Relaxed structures from a DFT study of the aqueous equilibrium [Sn(C2H8NO)(OH)(H2O)2]²⁺ + C2H7NO ⇌ [Sn(C2H8NO)2(OH)2]²⁺ + H2O; ligand, in any protonation state: ethanolamine

They can include metastable forms and fragments. Learned potentials proposed many of the starting structures.

A dissolved species (4 C, 18 H, 2 N, 4 O and 1 Sn atoms, charge +2, singlet), relaxed in B3LYP-D4 in a continuum of water:
29
pbc="F F F"
Sn -0.052 1.259 -1.708
N 1.581 0.188 1.631
C 2.31 1.471 1.826
C 1.552 2.664 1.273
O 1.445 2.666 -0.155
H 2.096 -0.59 2.06
H 0.653 0.216 2.071
H 3.292 1.371 1.343
H 2.465 1.614 2.905
H 0.524 2.685 1.661
H 2.064 3.581 1.605
N -1.479 -1.64 0.34
C -2.251 -2.255 -0.775
C -1.598 -2.039 -2.128
O -1.57 -0.669 -2.541
H -1.909 -1.865 1.245
H -1.421 -0.571 0.259
H -3.262 -1.824 -0.753
H -2.328 -3.334 -0.583
H -2.143 -2.64 -2.872
H -0.552 -2.377 -2.111
O -1.17 1.006 0.062
O 1.09 -0.342 -0.946
H 1.435 -0.049 0.592
H 2.321 2.801 -0.552
H -0.514 -1.991 0.365
H -2.476 -0.352 -2.691
H -1.988 1.527 0.054
H 1.885 -0.507 -1.477

A dissolved species (4 C, 18 H, 2 N, 4 O and 1 Sn atoms, charge +2, singlet), relaxed in B3LYP-D4 in a continuum of water:
29
pbc="F F F"
Sn 1.31 -0.627 1.127
N 1.336 -1.23 -2.799
C -0.126 -1.471 -2.606
C -0.444 -1.819 -1.162
O -0.226 -0.719 -0.302
H 1.703 -0.485 -2.166
H 1.545 -0.945 -3.764
H -0.416 -2.291 -3.277
H -0.649 -0.554 -2.911
H -1.506 -2.121 -1.123
H 0.151 -2.702 -0.857
N 0.518 1.568 1.428
C -0.738 1.904 2.151
C -1.997 1.553 1.369
O -2.209 0.156 1.188
H 0.488 1.982 0.489
H 1.299 2.035 1.901
H -0.728 1.385 3.121
H -0.757 2.987 2.35
H -2.859 1.947 1.929
H -1.976 2.059 0.387
O 2.46 0.666 -0.935
O -0.483 -1.336 2.651
H 3.43 0.669 -0.898
H -0.342 -1.091 3.58
H 1.882 -2.082 -2.61
H 2.208 1.589 -1.107
H -1.577 -0.174 0.489
H -1.298 -0.854 2.356

A dissolved species (4 C, 14 H, 2 N, 2 O and 1 Sn atoms, charge +2, singlet), relaxed in B3LYP-D4 in a continuum of water:
23
pbc="F F F"
Sn -0.873 0.214 -1.525
N -1.117 -1.137 0.364
C -2.149 -0.635 1.303
C -1.937 0.84 1.561
O -1.95 1.493 0.274
H -0.211 -1.221 0.839
H -1.357 -2.082 0.046
H -3.134 -0.8 0.842
H -2.112 -1.188 2.254
H -0.968 1.022 2.054
H -2.746 1.24 2.19
N 1.017 1.152 -0.521
C 2.289 0.604 -1.052
C 2.227 -0.908 -1.072
O 1.064 -1.265 -1.847
H 0.979 2.166 -0.666
H 0.964 1.011 0.494
H 3.141 0.933 -0.439
H 2.422 0.991 -2.073
H 2.127 -1.314 -0.052
H 3.13 -1.322 -1.543
H -1.694 2.427 0.357
H 0.89 -2.22 -1.791

A dissolved species (4 C, 16 H, 2 N, 3 O and 1 Sn atoms, charge +2, singlet), relaxed in B3LYP-D4 in a continuum of water:
26
pbc="F F F"
Sn 0.21 -1.793 -0.664
N 0.344 0.338 -1.603
C 1.481 0.507 -2.537
C 2.755 -0.001 -1.897
O 2.537 -1.382 -1.555
H 0.422 1.011 -0.832
H -0.539 0.549 -2.078
H 1.605 1.564 -2.815
H 1.261 -0.068 -3.448
H 3.595 0.083 -2.604
H 2.993 0.574 -0.986
N -0.794 1.058 1.942
C -2.194 0.567 2.13
C -2.428 -0.758 1.423
O -2.012 -0.744 0.056
H -0.099 0.27 1.736
H -0.469 1.583 2.762
H -2.875 1.346 1.762
H -2.37 0.429 3.205
H -1.846 -1.557 1.903
H -3.496 -1.015 1.498
O 0.883 -0.883 1.11
H 1.08 -1.545 1.792
H 3.238 -1.697 -0.961
H -2.547 -0.133 -0.476
H -0.734 1.696 1.14

A dissolved species with 12 outer waters (4 C, 42 H, 2 N, 16 O and 1 Sn atoms, charge +2, singlet), relaxed in B3LYP-D4 in a continuum of water:
65
pbc="F F F"
Sn -0.299 1.266 -2.227
N 1.54 0.582 0.956
C 2.088 1.934 1.231
C 1.215 3.026 0.631
O 1.071 2.923 -0.783
H 2.059 -0.172 1.435
H 0.566 0.504 1.271
H 3.106 1.966 0.818
H 2.147 2.071 2.319
H 0.205 2.985 1.062
H 1.657 4 0.897
N -0.818 -1.949 -0.157
C -1.681 -2.609 -1.169
C -1.266 -2.255 -2.589
O -1.477 -0.886 -2.929
H -1.037 -2.233 0.808
H -0.913 -0.893 -0.198
H -2.72 -2.31 -0.972
H -1.598 -3.696 -1.031
H -1.836 -2.899 -3.279
H -0.197 -2.466 -2.736
O -1.188 0.762 -0.369
O 1.312 -0.004 -1.709
H 1.537 0.36 -0.08
H 1.96 3.021 -1.222
H 0.17 -2.19 -0.318
H -2.453 -0.686 -2.909
H -2.157 0.693 -0.483
H 2.116 0.251 -2.21
O 2.225 -2.387 -0.83
H 1.879 -1.519 -1.169
H 2.25 -2.299 0.149
O -1.829 1.584 2.139
H -2.415 0.812 2.305
H -1.471 1.383 1.236
O -4.09 0.405 -0.118
H -3.839 -0.136 0.661
H -4.173 1.324 0.222
O -4.091 -0.363 -2.723
H -4.144 -0.051 -1.786
H -4.401 0.379 -3.263
O 3.446 3.108 -2.031
H 4.173 3.378 -1.45
H 3.67 2.191 -2.322
O -3.21 -0.869 2.248
H -2.391 -1.372 2.454
H -3.846 -1.105 2.939
O 2.061 -2.077 1.935
H 2.611 -2.57 2.561
H 1.135 -2.171 2.256
O 4.755 -1.686 -1.687
H 3.894 -2.016 -1.323
H 5.311 -1.518 -0.911
O -0.098 0.447 3.941
H -0.617 0.996 3.303
H 0.816 0.76 3.872
O -0.635 -1.964 2.813
H -0.405 -1.119 3.286
H -0.753 -2.628 3.509
O 3.816 0.55 -2.926
H 4.246 -0.233 -2.494
H 3.951 0.435 -3.879
O -4.016 2.944 1.056
H -3.732 3.654 0.46
H -3.193 2.639 1.504

A dissolved species with 12 outer waters (4 C, 38 H, 2 N, 14 O and 1 Sn atoms, charge +2, singlet), relaxed in B3LYP-D4 in a continuum of water:
59
pbc="F F F"
Sn -0.794 -0.457 -1.89
N -1.399 -2.163 -0.429
C -2.715 -1.903 0.194
C -2.729 -0.503 0.773
O -2.388 0.407 -0.282
H -0.683 -2.286 0.294
H -1.414 -3.04 -0.959
H -3.484 -1.998 -0.587
H -2.927 -2.639 0.984
H -1.995 -0.414 1.59
H -3.729 -0.267 1.167
N 0.693 0.363 -0.336
C 2.09 0.014 -0.671
C 2.178 -1.473 -0.948
O 1.223 -1.789 -1.972
H 0.581 1.379 -0.29
H 0.478 0.005 0.608
H 2.765 0.283 0.156
H 2.389 0.587 -1.561
H 1.943 -2.05 -0.038
H 3.193 -1.738 -1.282
H -2.15 1.306 0.106
H 1.018 -2.781 -1.952
O 1.959 3.112 1.449
H 1.475 3.332 0.615
H 2.599 2.43 1.196
O 2.392 -5.981 -3.061
H 2.83 -5.544 -3.809
H 1.984 -6.772 -3.448
O -2.705 5.289 0.984
H -3.592 5.338 0.597
H -2.461 4.332 0.952
O -0.511 -3.026 2.566
H -0.117 -2.122 2.622
H -0.538 -3.353 3.478
O 0.658 -0.575 2.484
H 1.598 -0.616 2.713
H 0.359 0.323 2.77
O -1.7 2.717 0.77
H -0.97 3.033 0.177
H -1.233 2.48 1.607
O 0.371 3.675 -0.715
H 0.086 4.619 -0.786
H 0.498 3.335 -1.632
O -0.634 6.218 -0.589
H -1.437 5.972 -0.066
H -0.975 6.59 -1.417
O -0.063 2.021 2.889
H -0.143 2.432 3.763
H 0.723 2.448 2.454
O 0.596 -4.302 -1.779
H 0.684 -4.491 -0.811
H 1.221 -4.915 -2.232
O 0.834 -4.752 0.918
H 1.767 -4.714 1.177
H 0.376 -4.111 1.517
O 0.729 2.619 -3.238
H 1.307 1.841 -3.192
H -0.106 2.276 -3.597
